Calculated properties

[rev-vdW-DF2] WMoSe4 (P-6m2), neutral Se_{i}, 24-atom simulation cell: largest host-atom relaxation distance = 0.337 Å